PBEsol gives copper-site chromium (Cr<sub>Cu</sub>) in wurtz-stannite MgCu<sub>2</sub>SiS<sub>4</sub> (1 in every 8 substituted) a calculated widest band gap in the vicinity of the Fermi level of 0.887 eV and a calculated highest occupied to lowest unoccupied eigenvalue gap of 0.887 eV. Measurements on undoped MgCu2SiS4 (orthorhombic, Pmn21) find a band gap of 3.2 eV.

PBE0 gives sulfur-site fluorine (F<sub>S</sub>) (next to 4 Zn) in ordered Cd<sub>0.2</sub>Zn<sub>0.8</sub>S<sub>0.4</sub>Se<sub>0.6</sub> (Imm2) (1 in every 6 substituted) a calculated widest band gap in the vicinity of the Fermi level of 1.016 eV, a calculated highest occupied to lowest unoccupied eigenvalue gap of 0.993 eV, a M<sub>tot</sub> per cell of 1 Bohr magnetons and a maximum site-projected spin moment of 0.103 Bohr magnetons.

HISS gives LaYPt<sub>2</sub> (Amm2) a calculated energy band gap of 0.0 eV.

r2SCAN gives Ni<sub>6</sub>CoCu<sub>2</sub>In<sub>6</sub> (R-3) a net spin moment of 0.2 μ_B/atom.

HISS gives Pd<sub>5</sub>Al<sub>6</sub> (C2/m) a density of states within about 0.4 eV of the Fermi energy of 0.241 states/eV per atom.

LDA predicts that WNb<sub>3</sub>CN<sub>3</sub> (P3m1, trigonal) has a density of states within about 0.4 eV of the Fermi energy of 0.186 states/eV per atom.

LDA gives Mg<sub>4</sub>Ag<sub>3</sub>Ge (R-3m) (remark: doubtful: it includes the strain energy of another functional's geometry) a ΔH<sub>f</sub> of -0.2 eV per atom.

HSE06 gives a (101)-oriented slab of PtTe (approximately 14 Å thick, with Se on the outermost Te sites) a calculated energy band gap of 0.7 eV.

HSE06 predicts that the (10-10) surface of Mg<sub>3</sub>ZrCu<sub>4</sub> (R-3m) (t<sub>film</sub> = 5.1 Å) (remark: doubtful: the cells may differ in a second way, such as a distortion that only some of them made, so their differences needn't come from the stated change) has a workfunction of 3.5 eV.

HSE06 predicts that copper-site manganese (Mn<sub>Cu</sub>) (site 2 of 2) in enargite-type Cu<sub>3</sub>PSe<sub>4</sub> (1 in every 12 substituted) has a M<sub>tot</sub> per cell of 4 Bohr magnetons and a maximum site-projected spin moment of 4.314 Bohr magnetons.

PBEsol predicts that magnesium-site lanthanum (La<sub>Mg</sub>) (site 1 of 2) in ordered Mg<sub>0.25</sub>Cd<sub>0.5</sub>Zn<sub>0.25</sub>O (Cm) (1 in every 4 substituted) (remark: doubtful: it relaxed to a cell whose proportions differ from the given one's by over 8%) has a substitutional energy of -1.7 eV.

PET-OMat-S (machine-learned potential) predicts that Mn2Ga2Sn (P-3m1) has an arithmetic mean of the Voigt and Reuss shear moduli of 41.53 GPa, a Young's modulus (Voigt–Reuss–Hill average) of 107.4 GPa, a c<sub>11</sub> of 141.7 GPa, a c<sub>12</sub> of 79.32 GPa, a c<sub>13</sub> of 24.85 GPa and a c<sub>33</sub> of 240.0 GPa.

HISS gives the (101) surface of Hf<sub>2</sub>WSi<sub>2</sub> (P4/mbm) (t<sub>film</sub> = 13.0 Å) (remark: doubtful: it includes the strain energy of another functional's geometry) a γ<sub>surf</sub> of 2.9 J/m².

HSE06+D3(BJ) predicts that Se<sub>5</sub>S<sub>3</sub> (P1) (remark: doubtful: it includes the strain energy of another functional's geometry) has a mixing energy relative to Se and S in the C2/c structure of 30.74 meV atom⁻¹.

AM05 gives the (001) surface of CaNiIn<sub>2</sub> (Cmcm) (t<sub>film</sub> = 15.0 Å) a workfunction of 3.8 eV.

HSE06 gives the (10-10) surface of YAuSi (P-62m) (18.0 Å film) a workfunction of 2.9 eV.

r2SCAN gives Fe5Pt4 (I4/mmm) a density of states within about 0.4 eV of the Fermi energy of 0.731 states/eV per atom, a degree of spin polarisation around E<sub>F</sub> of -62.14 % and a maximum site-projected spin moment of 3.103 Bohr magnetons.

HSE06 gives indium-site silicon (Si<sub>In</sub>) in Hf<sub>3</sub>InN (Cmcm) (1 in every 6 substituted) a density of states within about 0.4 eV of the Fermi energy of 0.368 states/eV per atom.

WC gives the (110) surface of MgSc<sub>2</sub>Co (P4/mmm) (t<sub>film</sub> = 6.6 Å) (remark: doubtful) a density of states within about 0.2 eV of the Fermi energy of 1.022 states/eV per atom.

HSE06 gives lanthanum-site zirconium (Zr<sub>La</sub>) in LaNi<sub>2</sub>O<sub>4</sub> (C2/c) (1 in every 4 substituted) a calculated widest band gap in the vicinity of the Fermi level of 0.478 eV, a calculated highest occupied to lowest unoccupied eigenvalue gap of 0.478 eV, a M<sub>tot</sub> per cell of 3 Bohr magnetons and a maximum site-projected spin moment of 0.520 Bohr magnetons.

BEEF-vdW predicts that indium-site sodium (Na<sub>In</sub>) in PdIn (Pm-3m) (1 in every 16 substituted) (remark: doubtful) has a substitutional energy of 0.1 eV.

PBEsol gives ordered AlP<sub>0.4</sub>As<sub>0.4</sub>Sb<sub>0.2</sub> (R3m) an arithmetic mean of the Voigt and Reuss shear moduli of 38.83 GPa, a Young's modulus (Voigt–Reuss–Hill average) of 98.75 GPa, a c<sub>11</sub> of 130.9 GPa, a c<sub>12</sub> of 45.63 GPa and a c<sub>13</sub> of 38.40 GPa.

PBEsol+DMFT gives the (010) surface of ordered Mg<sub>0.5</sub>Zn<sub>1.5</sub>Rh (P2<sub>1</sub>/m) (t<sub>film</sub> = 6.0 Å) a calculated energy band gap of 0.0 eV.

HSEsol predicts that the (010) surface of TiSn<sub>2</sub> (Fddd) (t<sub>film</sub> = 9.7 Å) has a workfunction of 4.0 eV.

HSE06 gives Ge substituting for As (site 3 of 6) in GaAl3B2As6 (P3m1) (1 in 24) (remark: doubtful: it includes the strain energy of another functional's geometry) a substitutional energy of 2.1 eV.

HISS predicts that Mo substituting for Ti in Ti3Ni (Pm-3n) (1 in 24) has a density of states within about 0.4 eV of the Fermi energy of 0.714 states/eV per atom.

PBEsol predicts that a (11-20)-oriented slab of BaAlSnH (approximately 11 Å thick, indexed in the ordered unit cell, with F on the outermost H sites) has a thickness excluding van der Waals radii of 11.29 Å and a minimum distance d<sub>min</sub> from a substitution site to any atom in the rest of the slab of 1.751 Å.

HSE06 predicts that the (110) surface of Heusler ScCu<sub>2</sub>Ga (Fm-3m) (t<sub>film</sub> = 8.6 Å) has a workfunction of 3.9 eV.

LDA predicts that the (110) surface of D03 Mn<sub>3</sub>Si (t<sub>film</sub> = 7.9 Å) has a net spin moment of 0.6 μ_B/atom.

PET-OMAD-S (machine-learned potential) predicts that MgYRh (P-62m) has a ΔH<sub>f</sub> of -0.6 eV per atom.

HSE06 gives germanium-site gallium (Ga<sub>Ge</sub>) in GeTe<sub>2</sub> (I-4) (1 in every 10 substituted) (remark: doubtful: it includes the strain energy of another functional's geometry) a substitutional energy of -0.4 eV.

LDA gives a two-dimensional structure of CaCdI<sub>4</sub> (C2/m) (2-layer slab) (remark: doubtful) a hole eff. mass (directional harmonic avg.) of 1.095 m_e.